Simulation summary

Compound; Space group; System; Method; Remark; Result; expt.
Fe-Co-Pd-Ni compound FeCo3Pd4Ni6; No. 6; -; EAM (force field); -; bulk modulus 155 GPa; -
Zr4TaC5 (zirconium tantalum carbide); No. 87; -; PET-OMAD-S (machine-learned potential); -; "elastic constant C44 122.2 GPa; Poisson's ratio (Hill average) 0.225; longitudinal speed of sound in a polycrystal 7.303 km/s; transverse speed of sound in a polycrystal 4.350 km/s; elastic Debye temperature 621.4 K"; -
Mg2Cu3SbO6; No. 167; -1.6% biaxial strain in the (10-10) plane; MACE-MPA-0+D3(BJ) (machine-learned potential); -; volume 11.8 Å³/atom; -
Ca3PSb; No. 59; -; PET-OMAD-S (machine-learned potential); -; "shear modulus (Hill average) 31.49 GPa; Young's modulus (Hill average) 76.09 GPa; Poisson's ratio (Hill average) 0.208; longitudinal speed of sound in a polycrystal 5.126 km/s; transverse speed of sound in a polycrystal 3.112 km/s; elastic Debye temperature 337.6 K"; -
Rh-Cu compound RhCu7; No. 225; +1% biaxial strain in the (001) plane; r2SCAN meta-GGA; -; "density of states within about 0.2 eV of the Fermi level 0.431 states/eV per atom; energy relative to the unstrained cell 0.911 meV/atom; mean in-plane stress, positive in tension 1.222 GPa"; -
NbAs2; C2/m; +2.4% biaxial strain in the (001) plane, other dimensions held; PBE0; doubtful; calculated smallest direct gap 0.638 eV; -
C20H18F2N2O4; No. 2; at 1 GPa; r2SCAN+D3(BJ); "doubtful: the cell isn't fully relaxed; without LO-TO splitting"; highest zone-center phonon frequency 3268 cm-1; -
BaMnSb2 (barium manganese antimonide); No. 129; -; r2SCAN meta-GGA; -; formation energy -0.82 eV/atom; -
Zr5Pt3; P-4m2; -; PET-MAD-S 1.6 (machine-learned potential); -; volume 19.2 Å³/atom; -
Ta-Ru-Zn compound Ta8Ru3Zn; No. 123; at 12 GPa; r2SCAN+SOC; -; density of states within about 0.4 eV of the Fermi level 0.676 states/eV per atom; -
CaBeNH; No. 156; -; r2SCAN meta-GGA; -; "hole mass (harmonic mean over directions) 0.470 m_e; shear modulus (Hill average) 47.75 GPa; Young's modulus (Hill average) 121.4 GPa; elastic constant C11 170.9 GPa; elastic constant C12 109.0 GPa"; -
In2Al5Sb6As; No. 160; -4.5% biaxial strain in the (0001) plane, other dimensions held; PBEsol0; -; calculated smallest direct gap 1.452 eV; -
Fe-Pt-Cu compound FePt3Cu2; No. 123; -; PBEsol+DMFT; -; calculated band gap 0.00 eV; -
BiTaO4 (bismuth tantalum oxide); No. 141; -; HSE06 hybrid DFT; -; calculated band gap 4.02 eV; BiTaO4 (phase not stated): band gap 2.6 eV
Pb5Bi2OSe; No. 123; -; MACE-MPA-0 (machine-learned potential); -; volume 30.3 Å³/atom; -
Zn2PbSe4 (zinc lead selenide); No. 82; -; MACE-MPA-0 (machine-learned potential); -; "shear modulus (Hill average) 14.74 GPa; Young's modulus (Hill average) 38.29 GPa; elastic constant C11 41.64 GPa; elastic constant C12 27.87 GPa; elastic constant C13 25.30 GPa; elastic constant C33 45.46 GPa"; -
ordered Ba0.5Sr0.5RuO3; No. 44; -; DFT-LDA; -; net magnetic moment 0.27 μB/atom; -
W-Mo compound WMo5; No. 164; -; LDA (VWN); -; density of states within about 0.2 eV of the Fermi level 0.645 states/eV per atom; -
MgLi2GeS4; No. 121; on the lattice of MgLi2SnS4; r2SCAN meta-GGA; -; "shear modulus (Hill average) 19.76 GPa; Young's modulus (Hill average) 49.52 GPa; elastic constant C11 55.89 GPa; elastic constant C12 30.95 GPa; elastic constant C13 22.47 GPa"; -
Co-Au-Ga compound CoAu2Ga2; No. 156; -; r2SCAN+SOC; -; "density of states within about 0.2 eV of the Fermi level 0.465 states/eV per atom; largest spin moment on one atom 1.617 μB; largest orbital moment on one atom, in size 0.068 μB"; -
Ta4RhSi; I422; -; DFT-LDA; -; volume 16.0 Å³/atom; -
Ti-Cd compound Ti2Cd3; No. 43; -; DFT (PBEsol); -; volume 18.7 Å³/atom; -
GeSb2Se4; -; sheet; r2SCAN+rVV10; -; "mean distance to the nearest neighbour 2.764 Å; height between the outermost atoms 10.52 Å; lattice constant a 3.965 Å; mean distance from the Sb site to its 6 nearest neighbours 2.882 Å"; -
NbMn2S6; C2/m; -; rVV10; -; formation energy -0.84 eV/atom; -